| formula | space group | system | theory | remark | result |
|---|---|---|---|---|---|
| B5P2As2Sb | R3m | - | r²SCAN | - | calculated lowest direct band-gap energy E<sub>dir</sub> 1.891 eV |
| CuIn<sub>3</sub>Sb<sub>2</sub>Te<sub>2</sub> | P-4m2, No. 115 | -2% uniaxial strain along [100] | PET-OMAD-S (machine-learned potential) | - | cell volume per atom 31.9 Å³ per atom |
| Mn5Hg3S8 | P3m1 | - | PBEsol+SOC | not the ground state | magnetization M 1.56 μB/atom |
| Cs<sub>2</sub>NaIrCl<sub>6</sub> | Fm-3m, No. 225 | +0.8% uniaxial strain along [110] | PET-OMAD-S (machine-learned potential) | - | cell volume per atom 26.6 Å³ per atom |